| formula | symmetry | system | theory | remark | isotropic HFCC of ²⁹Si [MHz] | anisotropic ²⁹Si hyperfine constant b (A∥ = a + 2b) [MHz] |
|---|---|---|---|---|---|---|
| diamond cubic silicon | Fd-3m, No. 227 | In–vacancy pair, charge -2, spin 1/2, about C2h symmetry, nucleus: Si with 4 Si at 2.35 to 2.36 Å, 3.92 Å from the atom with the most spin, mean of 4 alike | DD-PBE0 on HSE06 geometries | rough, as it's sensitive to the k-mesh; the isotropic part lacks core polarization | -6.72 | -2.02 |
| 4H-SiC | P63mc | B on C's site next to F on C's site, 4H polytype, charge +1, spin 1/2, on the quasi-cubic site of C and the quasi-cubic site of C, about C1 symmetry, nucleus: Si with 4 C at 1.87 to 1.90 Å, 3.12 Å from the atom with the most spin | PBEsol on HSE06 geometries | this charge is never the stable one; the isotropic part lacks core polarization | -92.3 | -1.17 |